Simulation summary

At the rev-vdW-DF2 level, N₂O* on Ru(0001) at an EtCp precoverage of 1.9 nm⁻² (cell cross-section 1.59 nm^2) shows a nearest surface Ru distance from adsorbate N of 1.99 Å, a nearest surface Ru distance from adsorbate O of 2.11 Å, a length of the N–N bond in the adsorbed state of 1.37 Å and an intra-adsorbate N–O bond length of 1.40 Å.